Within DFT (r2SCAN), a neutral vacancy on the magnesium sublattice (V_Mg) (site 2 of 2) in Mg2TiSiO6 (R3) (40-atom cell) is found to have an average nearest-neighbor outward relaxation at the defect site of 0.096 Å and a largest displacement of a host atom of 0.154 Å.
Within DFT-PBE, a neutral vacancy on the selenium sublattice (V_Se) in alpha-CuInSe2 (32-atom cell) is found to have an average nearest-neighbor outward relaxation at the defect site of 0.083 Å and a largest displacement of a host atom of 0.642 Å.
Within DFT (r2SCAN), a neutral vacancy on the fluorine sublattice (V_F) (site 3 of 4) in Mg3CdF8 (P2/m) (24-atom cell) is found to have an average nearest-neighbor outward relaxation at the defect site of 0.001 Å and a largest displacement of a host atom of 2.681 Å.
A neutral vacancy on the scandium sublattice (V_Sc) in ScHf2C3 (P-3m1) (24-atom cell) was studied in DFT-PBEsol, where its average nearest-neighbor outward relaxation at the defect site equals 0.086 Å and its largest displacement of a host atom equals 0.086 Å.